Within LDA, TlGaSe2 (thallium gallium diselenide) (space group Pmn21) is found to have an E_form of -0.33 eV atom⁻¹.
zirconium carbide (Zr5C) (space group R-3m) was studied in r2SCAN, where its E_form equals -0.34 eV atom⁻¹.
intermetallic Ba3SrAu4Sn2 (space group C2) was studied in r2SCAN, where its E_form equals -0.80 eV atom⁻¹.
CdInAlO4 (space group Imma) was studied in r2SCAN+D3(BJ)-ATM, where its E_form equals -2.19 eV atom⁻¹.
intermetallic NiCu2Ag2 (space group Cm) was studied in PET-OMat-S (machine-learned potential), where its E_form equals 0.14 eV atom⁻¹.
Sr4AsBiO (space group I4mm) was studied in MACE-MPA-0+D3(BJ) (machine-learned potential), where its E_form equals -1.65 eV atom⁻¹.
Within PBEsol, niobium tungsten carbide (Nb2W2C3) (space group Imm2) is found to have an E_form of -0.30 eV atom⁻¹.
Within r2SCAN, Y2ScCuAg2O6 (space group C2) is found to have an E_form of -2.51 eV atom⁻¹.